formula & system & theory & remark & segregation energy at the most stable site, relative to a substitutional site in bulk W (negative = favorable segregation) [eV] \\
\hline
Ta at the Σ5 (310)[001] symmetric tilt grain boundary in bcc W & one solute atom per 0.79 nm² & RPBE & the same calculation in r2SCAN missed its lab check & -0.12 \\